{"compound": "LaI9", "space_group": "R-3c", "method": "r²SCAN+rVV10", "calculated E_g^dir [eV]": 1.76}